Simulation summary

HSE06 gives CsLiCeBr5 (C2/c) a computed minimum direct band gap of 4.81 eV. HSE06 gives GdAgO2 (P6_3/mmc) a computed minimum direct band gap of 3.85 eV. r²SCAN gives the 99Ru Mössbauer spectrum of Ni2RuRh5 (I4/mmm) an isomer shift at Ru nuclei with respect to a metallic Ru absorber of -0.08 mm/s, a quadrupole coupling eQV_zz at the Ru site of 0.05 mm/s, an electric field gradient Vzz at Ru of 0.63 ×10²¹ V/m² and a (Vxx − Vyy)/Vzz at the Ru site of 0.00. r²SCAN gives Nb12PdIn3 (Pmmm) an interband imaginary permittivity ε″ at 0.5 eV of 146, an interband imaginary permittivity ε″ at 0.75 eV of 69, an interband imaginary permittivity ε″ at 1 eV of 46, an interband imaginary permittivity ε″ at 1.25 eV of 40, an interband imaginary permittivity ε″ at 1.5 eV of 36 and an interband imaginary permittivity ε″ at 2 eV of 28. r²SCAN gives V5Mn6Ge (Cmmm) a first-neighbor distance r(V–Mn) of 2.57 Å and a first-neighbor distance r(Mn–Ge) of 2.62 Å. r²SCAN predicts that the 99Ru Mössbauer spectrum of BaRuRhAs2 (I-4m2) has an isomer shift at Ru nuclei with respect to a metallic Ru absorber of -0.52 mm/s, a quadrupole coupling eQV_zz at the Ru site of 0.05 mm/s, an electric field gradient Vzz at Ru of 0.59 ×10²¹ V/m² and a (Vxx − Vyy)/Vzz at the Ru site of 0.00. r²SCAN gives LaAg2GaAl (P4/nmm) a CIELAB lightness L* of 80, an a* value of -2, a colour coordinate b* of 8 and a CIELAB chroma C* of 8. r²SCAN gives PdPtIn (P2_1/m) a Drude plasma frequency of 6.32 eV, a root-mean-square Fermi velocity of 8.04 ×10⁵ m/s, a λ × ρ0 of 10.2 ×10⁻¹⁶ Ω m², a lowest free-carrier plasma energy of 5.87 eV, a ħω_p (max) of 6.71 eV and a best-axis ρλ of 8.82 ×10⁻¹⁶ Ω m².